DFT results

When an O atom (neighbours Ga at 1.87 Å (which has 4 O), Ga at 1.99 Å (4 O), Zn at 2.06 Å (4 O), Zn at 2.12 Å (4 O); 2.55 Å from the defect) at an O vacancy holding one H (charge +1; as H on metal; the missing O was bonded to 2 In, 1 Ga and 1 Zn; nearest metals In at 2.1 Å, Zn at 2.2 Å, In at 2.2 Å, Ga at 2.5 Å and Zn at 3.0 Å) in amorphous oxide with a metal composition of In:Ga:Zn = 2:1:1 is calculated with r2SCAN (remark: not checked against measurements; a learned potential made the glass; without the cell's charged background, about 0.2 eV higher per unit of positive charge; with the core hole its sign may differ), the initial-state O 1s binding-energy shift (relative to its element's mean in the defect-free film) is 0.89 eV and the initial-state O 1s binding-energy shift (relative to the same atom without the defect) is 0.50 eV. When an O atom (bonded to 3 In and 1 Zn; 3.42 Å from the defect) at an O vacancy (charge 0; the missing O was bonded to 1 Ga and 3 Zn; nearest metals Zn at 1.7 Å, Zn at 1.8 Å, Ga at 1.8 Å, Zn at 2.6 Å and In at 3.4 Å) in a-InGaZnO4 is calculated with r2SCAN (remark: not checked against measurements; a learned potential made the glass; with the core hole its sign may differ), the initial-state O 1s binding-energy shift (relative to its element's mean in the defect-free film) is -0.01 eV and the initial-state O 1s binding-energy shift (relative to the same atom without the defect) is -0.04 eV. When an O atom (bonded to 3 In and 1 Ga; 3.85 Å from the defect) at an O vacancy holding one H (charge +1; as H on metal; the missing O was bonded to 2 In and 1 Ga; nearest metals Ga at 1.9 Å, In at 2.0 Å, In at 2.1 Å, Ga at 3.4 Å and In at 3.6 Å) in amorphous ternary oxide containing indium and gallium in a mole ratio of 2 to 1 is calculated with r2SCAN (remark: not checked against measurements; a learned potential made the glass; without the cell's charged background, about 0.2 eV higher per unit of positive charge; with the core hole its sign may differ), the initial-state O 1s binding-energy shift (relative to its element's mean in the defect-free film) is 0.14 eV and the initial-state O 1s binding-energy shift (relative to the same atom without the defect) is 0.06 eV. When an O atom (bonded to 3 In; 2.45 Å from the defect) at an O vacancy (charge 0; the missing O was bonded to 4 In; nearest metals In at 1.8 Å, In at 2.0 Å, In at 2.8 Å, In at 2.8 Å and In at 3.7 Å) in amorphous ternary oxide containing indium and zinc in a mole ratio of 5 to 1 is calculated with r2SCAN (remark: not checked against measurements; a learned potential made the glass; the structure isn't a minimum in HSE06; it may ionize in a larger cell; includes a lasting rearrangement of the glass; with the core hole its sign may differ), the initial-state O 1s binding-energy shift (relative to its element's mean in the defect-free film) is -0.06 eV and the initial-state O 1s binding-energy shift (relative to the same atom without the defect) is -0.10 eV. When an O atom (bonded to 2 In and 1 Ga; 2.63 Å from the defect) at interstitial H (charge -1; as H on metal; nearest metals Zn at 1.7 Å, In at 2.1 Å, Ga at 2.2 Å, In at 3.2 Å and In at 3.7 Å) in amorphous oxide with a metal composition of In:Ga:Zn = 4:1:1 is calculated with r2SCAN (remark: not checked against measurements; a learned potential made the glass; usually not the lowest form at this charge; includes a lasting rearrangement of the glass; without the cell's charged background, about 0.2 eV higher per unit of positive charge; with the core hole its sign may differ), the initial-state O 1s binding-energy shift (relative to its element's mean in the defect-free film) is 0.14 eV and the initial-state O 1s binding-energy shift (relative to the same atom without the defect) is -0.10 eV. We ran r2SCAN on an O atom (bonded to 4 In; 3.23 Å from the defect) at interstitial H (charge -1; as a hydroxyl; nearest metals Zn at 2.6 Å, In at 2.7 Å, In at 2.8 Å, Zn at 2.9 Å and In at 3.1 Å) in amorphous ternary oxide containing indium and zinc in a mole ratio of 2 to 1 (remark: not checked against measurements; a learned potential made the glass; it may ionize in a larger cell; metals trap two of the electrons, and in HSE06 such forms are almost never as stable as charge +1; without the cell's charged background, about 0.2 eV higher per unit of positive charge; with the core hole its sign may differ) and found that its initial-state O 1s binding-energy shift (relative to its element's mean in the defect-free film) is -0.17 eV and its initial-state O 1s binding-energy shift (relative to the same atom without the defect) is -0.45 eV. When an O atom (bonded to 2 Ga and 1 Zn; 3.02 Å from the defect) at an O vacancy (charge 0; the missing O was bonded to 2 Ga and 2 Zn; nearest metals Ga at 1.5 Å, Ga at 1.7 Å, Zn at 2.5 Å, Zn at 2.6 Å and Ga at 3.3 Å) in amorphous ternary oxide containing gallium and zinc in a mole ratio of 5 to 1 is calculated with r2SCAN (remark: not checked against measurements; a learned potential made the glass; with the core hole its sign may differ), the initial-state O 1s binding-energy shift (relative to its element's mean in the defect-free film) is 0.27 eV and the initial-state O 1s binding-energy shift (relative to the same atom without the defect) is 0.07 eV. We ran r2SCAN on an O atom (bonded to 2 In and 2 Zn; 3.09 Å from the defect) at an O vacancy (charge 0; the missing O was bonded to 2 In and 2 Zn; nearest metals In at 1.4 Å, Zn at 2.2 Å, Zn at 2.6 Å, Zn at 2.6 Å and In at 2.7 Å) in amorphous oxide with a metal composition of In:Ga:Zn = 5:1:6 (remark: not checked against measurements; a learned potential made the glass; with the core hole its sign may differ) and found that its initial-state O 1s binding-energy shift (relative to its element's mean in the defect-free film) is 0.33 eV and its initial-state O 1s binding-energy shift (relative to the same atom without the defect) is 0.13 eV. When an O atom (bonded to 2 In and 2 Ga; 2.47 Å from the defect) at interstitial H (charge -1; as H on metal; nearest metals Ga at 1.6 Å, Ga at 2.0 Å, Ga at 2.4 Å, In at 3.1 Å and Ga at 3.2 Å) in amorphous ternary oxide containing indium and gallium in a mole ratio of 1 to 5 is calculated with r2SCAN (remark: not checked against measurements; a learned potential made the glass; usually not the lowest form at this charge; without the cell's charged background, about 0.2 eV higher per unit of positive charge; with the core hole its sign may differ), the initial-state O 1s binding-energy shift (relative to its element's mean in the defect-free film) is -0.12 eV and the initial-state O 1s binding-energy shift (relative to the same atom without the defect) is -0.10 eV. When an O atom (bonded to 2 In and 2 Zn; 3.31 Å from the defect) at an O vacancy (charge 0; the missing O was bonded to 2 In, 1 Ga and 1 Zn; nearest metals Ga at 1.8 Å, In at 2.1 Å, In at 2.1 Å, Zn at 2.5 Å and Ga at 3.5 Å) in amorphous oxide with a metal composition of In:Ga:Zn = 5:1:3 is calculated with r2SCAN (remark: not checked against measurements; a learned potential made the glass; with the core hole its sign may differ), the initial-state O 1s binding-energy shift (relative to its element's mean in the defect-free film) is -0.50 eV and the initial-state O 1s binding-energy shift (relative to the same atom without the defect) is -0.10 eV. We ran r2SCAN on an O atom (bonded to 2 In and 1 Ga; 3.64 Å from the defect) at interstitial H (charge -1; as a hydroxyl; nearest metals Ga at 2.4 Å, In at 2.5 Å, Ga at 3.0 Å, In at 3.3 Å and Ga at 3.3 Å) in amorphous oxide with a metal composition of In:Ga:Zn = 1:2:1 (remark: not checked against measurements; a learned potential made the glass; metals trap two of the electrons, and in HSE06 such forms are almost never as stable as charge +1; includes a lasting rearrangement of the glass; without the cell's charged background, about 0.2 eV higher per unit of positive charge; with the core hole its sign may differ) and found that its initial-state O 1s binding-energy shift (relative to its element's mean in the defect-free film) is 0.45 eV and its initial-state O 1s binding-energy shift (relative to the same atom without the defect) is -0.03 eV. When an O atom (bonded to 2 In, 1 Ga and 1 Zn; 3.55 Å from the defect) at interstitial H (charge +1; as a hydroxyl; nearest metals Ga at 2.3 Å, Ga at 2.3 Å, Zn at 2.7 Å, In at 2.8 Å and Zn at 3.0 Å) in amorphous oxide with a metal composition of In:Ga:Zn = 2:1:2 is calculated with r2SCAN (remark: not checked against measurements; a learned potential made the glass; without the cell's charged background, about 0.2 eV higher per unit of positive charge; with the core hole its sign may differ), the initial-state O 1s binding-energy shift (relative to its element's mean in the defect-free film) is 0.11 eV and the initial-state O 1s binding-energy shift (relative to the same atom without the defect) is 0.16 eV. When an O atom (neighbours Zn at 1.90 Å (which has 4 O), Zn at 1.91 Å (5 O), In at 2.01 Å (4 O); 1.8 Å from the defect) at an O vacancy holding one H (charge -1; as H on metal; the missing O was bonded to 2 In and 2 Zn; nearest metals Ga at 1.6 Å, In at 1.6 Å, Zn at 2.1 Å, Ga at 3.2 Å and Zn at 3.4 Å) in amorphous oxide with a metal composition of In:Ga:Zn = 3:1:1 is calculated with r2SCAN (remark: not checked against measurements; a learned potential made the glass; it may ionize in a larger cell; metals trap two of the electrons, and in HSE06 such forms are almost never as stable as charge +1; without the cell's charged background, about 0.2 eV higher per unit of positive charge; with the core hole its sign may differ), the initial-state O 1s binding-energy shift (relative to its element's mean in the defect-free film) is -1.30 eV and the initial-state O 1s binding-energy shift (relative to the same atom without the defect) is -1.36 eV. We ran r2SCAN on an O atom (bonded to 2 In and 1 Ga; 2.68 Å from the defect) at interstitial H (charge -1; as a hydroxyl; nearest metals Zn at 2.5 Å, Ga at 2.9 Å, In at 2.9 Å, Ga at 2.9 Å and In at 3.0 Å) in amorphous oxide with a metal composition of In:Ga:Zn = 3:1:2 (remark: not checked against measurements; a learned potential made the glass; it may ionize in a larger cell; metals trap two of the electrons, and in HSE06 such forms are almost never as stable as charge +1; without the cell's charged background, about 0.2 eV higher per unit of positive charge; with the core hole its sign may differ) and found that its initial-state O 1s binding-energy shift (relative to its element's mean in the defect-free film) is -0.03 eV and its initial-state O 1s binding-energy shift (relative to the same atom without the defect) is 0.04 eV. We ran r2SCAN on an O atom (bonded to 4 In; 3.58 Å from the defect) at an O vacancy (charge +2; the missing O was bonded to 4 In; nearest metals In at 2.0 Å, In at 2.4 Å, In at 2.5 Å, In at 2.7 Å and In at 3.2 Å) in a-In2O3 (remark: not checked against measurements; a learned potential made the glass; includes a lasting rearrangement of the glass; without the cell's charged background, about 0.2 eV higher per unit of positive charge; with the core hole its sign may differ) and found that its initial-state O 1s binding-energy shift (relative to its element's mean in the defect-free film) is 0.38 eV and its initial-state O 1s binding-energy shift (relative to the same atom without the defect) is -0.02 eV. When an O atom (bonded to 2 Ga and 1 Zn; 2.71 Å from the defect) at an O vacancy holding two H (charge +2; as one H on metal and a hydroxyl; the missing O was bonded to 2 Ga and 1 Zn; nearest metals Ga at 1.7 Å, Zn at 1.9 Å, Ga at 2.5 Å, Ga at 3.1 Å and In at 3.5 Å) in amorphous In-Ga-Zn oxide (In:Ga:Zn = 1:3:2) is calculated with r2SCAN (remark: not checked against measurements; a learned potential made the glass; without the cell's charged background, about 0.2 eV higher per unit of positive charge; with the core hole its sign may differ), the initial-state O 1s binding-energy shift (relative to its element's mean in the defect-free film) is -0.09 eV and the initial-state O 1s binding-energy shift (relative to the same atom without the defect) is -0.22 eV. When an O atom (bonded to 1 In and 4 Zn; 3.87 Å from the defect) at an O vacancy holding one H (charge +1; as H on metal; the missing O was bonded to 3 In; nearest metals In at 2.1 Å, In at 2.2 Å, In at 2.9 Å, In at 3.5 Å and Zn at 3.6 Å) in amorphous In-Zn oxide (In:Zn = 1:5) is calculated with r2SCAN (remark: not checked against measurements; a learned potential made the glass; without the cell's charged background, about 0.2 eV higher per unit of positive charge; with the core hole its sign may differ), the initial-state O 1s binding-energy shift (relative to its element's mean in the defect-free film) is 0.52 eV and the initial-state O 1s binding-energy shift (relative to the same atom without the defect) is 0.16 eV. When an O atom (bonded to 2 Ga and 1 Zn; 2.99 Å from the defect) at interstitial H (charge -1; as a hydroxyl; nearest metals Ga at 2.6 Å, In at 2.6 Å, Ga at 2.6 Å, In at 2.7 Å and Ga at 3.1 Å) in amorphous oxide with a metal composition of In:Ga:Zn = 2:2:1 is calculated with r2SCAN (remark: not checked against measurements; a learned potential made the glass; it may ionize in a larger cell; metals trap two of the electrons, and in HSE06 such forms are almost never as stable as charge +1; without the cell's charged background, about 0.2 eV higher per unit of positive charge; with the core hole its sign may differ), the initial-state O 1s binding-energy shift (relative to its element's mean in the defect-free film) is 0.65 eV and the initial-state O 1s binding-energy shift (relative to the same atom without the defect) is 0.26 eV. We ran r2SCAN on an O atom (bonded to 1 Ga and 3 Zn; 3.05 Å from the defect) at an O vacancy (charge 0; the missing O was bonded to 4 Zn; nearest metals Zn at 1.7 Å, Zn at 1.9 Å, Zn at 1.9 Å, Zn at 3.0 Å and In at 3.4 Å) in amorphous oxide with a metal composition of In:Ga:Zn = 1:1:4 (remark: not checked against measurements; a learned potential made the glass; with the core hole its sign may differ) and found that its initial-state O 1s binding-energy shift (relative to its element's mean in the defect-free film) is -0.09 eV and its initial-state O 1s binding-energy shift (relative to the same atom without the defect) is -0.01 eV. When an O atom (bonded to 2 In and 2 Ga; 2.60 Å from the defect) at interstitial H (charge -1; as H on metal; nearest metals Ga at 1.6 Å, In at 1.8 Å, Ga at 3.3 Å, In at 3.3 Å and In at 3.5 Å) in amorphous ternary oxide containing indium and gallium in a mole ratio of 1 to 1 is calculated with r2SCAN (remark: not checked against measurements; a learned potential made the glass; usually not the lowest form at this charge; includes a lasting rearrangement of the glass; without the cell's charged background, about 0.2 eV higher per unit of positive charge; with the core hole its sign may differ), the initial-state O 1s binding-energy shift (relative to its element's mean in the defect-free film) is 0.01 eV and the initial-state O 1s binding-energy shift (relative to the same atom without the defect) is 0.08 eV. We ran r2SCAN on an O atom (bonded to 1 In, 1 Ga and 2 Zn; 3.62 Å from the defect) at an O vacancy holding one H (charge -1; as H on metal; the missing O was bonded to 2 Ga and 1 Zn; nearest metals Ga at 1.8 Å, Zn at 2.0 Å, Ga at 2.4 Å, Zn at 2.5 Å and Zn at 3.1 Å) in amorphous oxide with a metal composition of In:Ga:Zn = 1:3:6 (remark: not checked against measurements; a learned potential made the glass; it may ionize in a larger cell; metals trap two of the electrons, and in HSE06 such forms are almost never as stable as charge +1; without the cell's charged background, about 0.2 eV higher per unit of positive charge; with the core hole its sign may differ) and found that its initial-state O 1s binding-energy shift (relative to its element's mean in the defect-free film) is 0.15 eV and its initial-state O 1s binding-energy shift (relative to the same atom without the defect) is 0.02 eV. We ran r2SCAN on an O atom (bonded to 4 Zn; 2.98 Å from the defect) at an O vacancy (charge +2; the missing O was bonded to 4 Zn; nearest metals Zn at 2.1 Å, Zn at 2.3 Å, Zn at 2.3 Å, Zn at 2.4 Å and Zn at 2.9 Å) in amorphous ternary oxide containing gallium and zinc in a mole ratio of 1 to 5 (remark: not checked against measurements; a learned potential made the glass; without the cell's charged background, about 0.2 eV higher per unit of positive charge; with the core hole its sign may differ) and found that its initial-state O 1s binding-energy shift (relative to its element's mean in the defect-free film) is 0.21 eV and its initial-state O 1s binding-energy shift (relative to the same atom without the defect) is 0.25 eV. When an O atom (bonded to 3 Ga; 3.15 Å from the defect) at an O vacancy (charge +2; the missing O was bonded to 3 Ga; nearest metals Ga at 2.2 Å, Ga at 2.2 Å, Ga at 2.8 Å, Ga at 3.3 Å and Zn at 3.4 Å) in amorphous Ga-Zn oxide (Ga:Zn = 2:1) is calculated with r2SCAN (remark: not checked against measurements; a learned potential made the glass; includes a lasting rearrangement of the glass; without the cell's charged background, about 0.2 eV higher per unit of positive charge; with the core hole its sign may differ), the initial-state O 1s binding-energy shift (relative to its element's mean in the defect-free film) is 0.10 eV and the initial-state O 1s binding-energy shift (relative to the same atom without the defect) is 0.20 eV. We ran r2SCAN on an O atom (bonded to 3 Ga; 3.25 Å from the defect) at an O vacancy (charge 0; the missing O was bonded to 3 Ga; nearest metals Ga at 1.7 Å, Ga at 1.9 Å, Ga at 3.1 Å, Ga at 3.2 Å and Ga at 3.7 Å) in a-Ga2O3 (remark: not checked against measurements; a learned potential made the glass; includes a lasting rearrangement of the glass; with the core hole its sign may differ) and found that its initial-state O 1s binding-energy shift (relative to its element's mean in the defect-free film) is 0.19 eV and its initial-state O 1s binding-energy shift (relative to the same atom without the defect) is -0.02 eV. When an O atom (bonded to 2 In and 2 Zn; 3.41 Å from the defect) at interstitial H (charge +1; as a hydroxyl; nearest metals Zn at 2.5 Å, In at 2.5 Å, In at 2.7 Å, In at 2.7 Å and In at 2.8 Å) in amorphous ternary oxide containing indium and zinc in a mole ratio of 1 to 2 is calculated with r2SCAN (remark: not checked against measurements; a learned potential made the glass; without the cell's charged background, about 0.2 eV higher per unit of positive charge; with the core hole its sign may differ), the initial-state O 1s binding-energy shift (relative to its element's mean in the defect-free film) is 0.37 eV and the initial-state O 1s binding-energy shift (relative to the same atom without the defect) is 0.01 eV. We ran r2SCAN on an O atom (bonded to 3 In; 3.46 Å from the defect) at an O vacancy (charge +2; the missing O was bonded to 3 In; nearest metals In at 2.1 Å, In at 2.3 Å, In at 2.5 Å, In at 2.9 Å and In at 3.4 Å) in amorphous In-Ga-Zn oxide (In:Ga:Zn = 10:1:1) (remark: not checked against measurements; a learned potential made the glass; without the cell's charged background, about 0.2 eV higher per unit of positive charge; with the core hole its sign may differ) and found that its initial-state O 1s binding-energy shift (relative to its element's mean in the defect-free film) is 0.07 eV and its initial-state O 1s binding-energy shift (relative to the same atom without the defect) is 0.04 eV. We ran r2SCAN on an O atom (bonded to 1 In, 1 Ga and 2 Zn; 2.44 Å from the defect) at an O vacancy (charge +2; the missing O was bonded to 1 In, 1 Ga and 2 Zn; nearest metals Zn at 2.4 Å, In at 2.4 Å, Zn at 2.6 Å, Ga at 2.8 Å and Ga at 3.6 Å) in amorphous In-Ga-Zn oxide (In:Ga:Zn = 1:1:2) (remark: not checked against measurements; a learned potential made the glass; includes a lasting rearrangement of the glass; without the cell's charged background, about 0.2 eV higher per unit of positive charge; with the core hole its sign may differ) and found that its initial-state O 1s binding-energy shift (relative to its element's mean in the defect-free film) is 0.42 eV and its initial-state O 1s binding-energy shift (relative to the same atom without the defect) is 0.68 eV. When an O atom (neighbours Ga at 1.83 Å (which has 4 O), Ga at 1.87 Å (4 O), In at 2.27 Å (6 O); 2.13 Å from the defect) at an O vacancy (charge +2; the missing O was bonded to 1 In and 2 Ga; nearest metals Ga at 2.0 Å, Ga at 2.1 Å, In at 2.2 Å, Ga at 3.2 Å and In at 3.2 Å) in amorphous ternary oxide containing indium and gallium in a mole ratio of 3 to 1 is calculated with r2SCAN (remark: not checked against measurements; a learned potential made the glass; without the cell's charged background, about 0.2 eV higher per unit of positive charge; with the core hole its sign may differ), the initial-state O 1s binding-energy shift (relative to its element's mean in the defect-free film) is 0.70 eV and the initial-state O 1s binding-energy shift (relative to the same atom without the defect) is 0.80 eV.